{"compound": "FePd13", "space_group": "C2/m, #12", "method": "r2SCAN meta-GGA", "states at the Fermi level per eV per atom of its element (Fe 3d)": 0.36, "states at the Fermi level per eV per atom of its element (Pd 4d)": 0.95}
{"compound": "Pt3B2", "space_group": "R-3c, #167", "method": "r2SCAN meta-GGA", "energy of formation [eV/atom]": -0.25}
{"compound": "InH4F", "space_group": "C2/c, #15", "method": "HSE06 hybrid DFT", "computed band gap [eV]": 0.00}
{"compound": "β-Al2Te3", "space_group": "P21/c", "method": "r²SCAN+rVV10", "electron mass within layers [m_e]": 0.63, "electron density of states mass [m_e]": 2.8, "effective density of conduction states at 300 K [per cm³]": 1.2e+20, "distance to the next conduction band [eV]": 0.00, "hole mass [m_e]": 1.6, "hole mass within layers [m_e]": 1.1}